First-principles data

The ligand transfer F* + AlCl(CH3)2 → Cl* + AlF(CH3)2, which hands Cl to a top Ga atom (originally bonded to 5 F) on GaF3(01-12) at its fivefold site (2.01 nm² cell) was studied in rev-vdW-DF2//r2SCAN+rVV10 (remark: not checked against measurements), where its energy of the lowest-energy bound state located relative to the separated reactants equals -2.71 eV. Within ωB97M-V//r2SCAN+rVV10, the ligand transfer F* + AlCl(CH3)2 → Cl* + AlF(CH3)2, which hands Cl to a top Al atom (originally bonded to 5 F) on α-AlF₃ (112̄0) (A = 1.39 nm² per surface cell) (remark: not checked against measurements) is found to have an energy of the lowest-energy bound state located relative to the separated reactants of -2.44 eV and a reaction energy from the strongest-bound state located to the separated products of 2.46 eV.